DFT results

YScCO in P63mc by DFT (r2SCAN) → orientationally averaged effective hole mass (harmonic average) 1.180 m₀
PbB2Se2S2 in C2 by SCAN (remark: doubtful) → orientationally averaged effective hole mass (harmonic average) 0.562 m₀
ordered Cs₀.₂₅K₀.₅Li₀.₂₅Cl in Cmmm by HISS+SOC (remark: doubtful) → orientationally averaged effective hole mass (harmonic average) 1.739 m₀
ZnInAlSe₄ (zinc indium aluminum selenide) in I4̄ by r2SCAN+rVV10 → orientationally averaged effective hole mass (harmonic average) 0.370 m₀
TiSi₂C₃ in P3m1 by DFT (r2SCAN) → orientationally averaged effective hole mass (harmonic average) 0.779 m₀
Mg₂Cd₃HgSe₆ (magnesium cadmium mercury selenide) in P3m1 by mBEEF → orientationally averaged effective hole mass (harmonic average) 0.307 m₀
ordered Ba₀.₅Sr₀.₅AuSi₂P₃ in Pm by MS0 → orientationally averaged effective hole mass (harmonic average) 0.452 m₀
ordered BeCdSe₁.₅S₀.₅ in Cm by AK13 → orientationally averaged effective hole mass (harmonic average) 0.594 m₀
Sb2S2Te in R-3m by HSE06+D3(BJ) (remark: doubtful) → orientationally averaged effective hole mass (harmonic average) 0.320 m₀
TaBiO₅ (tantalum bismuth oxide) in C2/c by DFT (PBEsol) → orientationally averaged effective hole mass (harmonic average) 2.619 m₀
BaSrTeBr2 in P2/m by r2SCAN+D3(BJ) → orientationally averaged effective hole mass (harmonic average) 0.877 m₀, ω_max(Γ) of the simulation cell 148.0 1/cm, mixing enthalpy with respect to R3̄m Sr₂TeBr₂ and R3̄m Ba₂TeBr₂ 3.951 meV per atom
ordered Sc₀.₂₅Ga₀.₂₅Al₀.₅N in Cmmm by mBEEF (remark: doubtful) → orientationally averaged effective hole mass (harmonic average) 0.605 m₀
CsPbInCl₆ (cesium lead indium chloride) in P312 by AM05 (remark: doubtful) → orientationally averaged effective hole mass (harmonic average) 7.788 m₀
AuCu3O2 in P2 by r2SCAN+rVV10 → orientationally averaged effective hole mass (harmonic average) 0.394 m₀
CsLiGa2S4 in I-4 by DFT (PBEsol) (remark: doubtful) → orientationally averaged effective hole mass (harmonic average) 1.030 m₀
SbInF6 in R-3 by DFT (r2SCAN) (remark: doubtful) → orientationally averaged effective hole mass (harmonic average) 1.630 m₀
Al₂BeSiAs₄ in I4̄2m by DFT (r2SCAN) → orientationally averaged effective hole mass (harmonic average) 0.269 m₀
CaAl₂Se₄ (calcium aluminum selenide) in I4̄2m by DFT (r2SCAN) → orientationally averaged effective hole mass (harmonic average) 1.168 m₀
SrHOBr in P6₃mc by DFT (LDA) → orientationally averaged effective hole mass (harmonic average) 1.178 m₀
PtSrSO₆ in P312 by r2SCAN+D3(BJ)-ATM → orientationally averaged effective hole mass (harmonic average) 3.456 m₀
CaSc2HfO6 in R-3 by TM (remark: doubtful) → orientationally averaged effective hole mass (harmonic average) 1.154 m₀
AsSbSeTe₂ in C2/m by r2SCAN+D3(BJ) (remark: doubtful) → orientationally averaged effective hole mass (harmonic average) 0.282 m₀
RbLaF₄ (rubidium lanthanum fluoride) in P4/mmm by DFT (PBEsol) (remark: doubtful) → orientationally averaged effective hole mass (harmonic average) 2.705 m₀
ordered Ba₀.₈₇₅Sr₀.₁₂₅Si₂ in Pm by DFT (PBEsol) → orientationally averaged effective hole mass (harmonic average) 0.418 m₀, shear modulus (VRH average) 22.20 GPa, Hill Young's modulus EH 55.17 GPa, ω_max(Γ) of the simulation cell 488.7 1/cm, mixing enthalpy with respect to Pnma BaSi₂ and Pnma SrSi₂ -1.951 meV per atom, Poisson's ratio (Hill) 0.243
Cu₂TiCl₆ (copper titanium chloride) in R3 by rVV10 (remark: doubtful) → orientationally averaged effective hole mass (harmonic average) 1.437 m₀
CsMg₄As₃ (cesium magnesium arsenide) in P4/mmm by DFT (r2SCAN) → orientationally averaged effective hole mass (harmonic average) 1.030 m₀
CsIrTe₂ (cesium iridium telluride) in P6₃/mmc by DFT (r2SCAN) → orientationally averaged effective hole mass (harmonic average) 1.081 m₀
Zn4SSeTe2 in R3m by DFT (PBEsol) → orientationally averaged effective hole mass (harmonic average) 0.203 m₀, shear modulus (VRH average) 26.56 GPa, Hill Young's modulus EH 69.13 GPa, C11 98.33 GPa, C12 38.86 GPa
VBiSrBaO₆ in R3 by TASK → orientationally averaged effective hole mass (harmonic average) 1.028 m₀
K4Li4SeSTe2 in I4mm by HSEsol+SOC (remark: doubtful) → orientationally averaged effective hole mass (harmonic average) 0.696 m₀
CuScSSe in P3m1 by DFT (PBEsol) → orientationally averaged effective hole mass (harmonic average) 0.364 m₀, shear modulus (VRH average) 31.12 GPa, Hill Young's modulus EH 83.44 GPa, C11 138.5 GPa, C12 65.21 GPa
AlNaNH in P6₃mc by DFT (PBEsol) → orientationally averaged effective hole mass (harmonic average) 1.263 m₀, shear modulus (VRH average) 56.76 GPa, Hill Young's modulus EH 138.5 GPa, C11 221.8 GPa, C12 69.35 GPa